Computed values

Zr5Cu3 (P4/mmm) was studied in r2SCAN, where its normalized volume derivative of the magnetic moment, (V/M)(dM/dV) equals 1.72 and its B equals 115 GPa.
Within r2SCAN, CaPd12B4 (Im-3) is found to have a small-sphere absorption in water over the 400–700 nm range of 19 μm²/μm³ and a small-sphere absorption in water over the 700–1350 nm range of 5.5 μm²/μm³.
Within r2SCAN+rVV10, MgSn4Se5 (R-3m) is found to have a minimum Mg–Se interatomic distance of 2.81 Å and a minimum Sn–Se interatomic distance of 2.97 Å.
monoclinic Li3Sc2(PO4)3 was studied in r2SCAN, where its r2SCAN band gap without spin-orbit coupling equals 5.49 eV.
Na2PdBr5 (Cmcm) was studied in r2SCAN+rVV10, where its density of states at the Fermi level equals 0.084 per eV per atom.
Within r2SCAN+rVV10, C32H22Cl2N2O4Pd (P-1) is found to have a Bader volume averaged over N sites of 11.3 Å3, a Bader volume averaged over H sites of 5.9 Å3, a Bader volume averaged over Pd sites of 16.2 Å3, a Bader volume averaged over C sites of 10.2 Å3, a Bader volume averaged over O sites of 16.6 Å3 and a Bader volume averaged over Cl sites of 31.8 Å3.
PdIn4 (P4/mmm) was studied in r2SCAN, where its Pd 4d partial density of states at the Fermi level per eV per Pd atom equals 0.17, its In 5s partial density of states at the Fermi level per eV per In atom equals 0.068 and its In 5p partial density of states at the Fermi level per eV per In atom equals 0.39.
Within r2SCAN, Ba4MgAu (P21/m) is found to have a Vzz at the Mg nucleus of -0.91 ×10²¹ V/m², a Mg quadrupolar asymmetry parameter ηQ of 0.77, a size of the Mg NMR quadrupolar coupling CQ of 4.36 MHz and a frequency of the uppermost Mg NQR line of 1.20 MHz.
Within HSE06, CsK2AsS4 (I-42m) is found to have a calculated Eg^dir of 3.31 eV and a calculated fundamental gap including spin–orbit effects of 3.29 eV.
Within r2SCAN, AgIn(BF4)2 (P-3) is found to have an Ag 4d electron count per atom (filled states) of 10, a silver 4d band centre (filled states only, valence band top at zero) of -0.43 eV, an In 5s electron count per atom (filled states) of 1.9, an indium 5s band centre (filled states only, valence band top at zero) of -0.75 eV, an In 5p electron count per atom (filled states) of 0.3 and an indium 5p band centre (filled states only, valence band top at zero) of -4.43 eV.
Cs2CuAmBr6 (Fm-3m) was studied in r2SCAN+rVV10, where its Drude plasma frequency equals 1.05 eV, its rms band velocity at the Fermi level equals 1.80 ×10⁵ m/s, its product of electrical resistivity ρ and carrier mean free path λ equals 86.9 ×10⁻¹⁶ Ω m² and its spin polarisation of the current equals 100 %.
Tl5FeCl8 (F-43m) was studied in HSE06, where its calculated Eg^dir equals 2.25 eV and its calculated fundamental gap including spin–orbit effects equals 2.22 eV.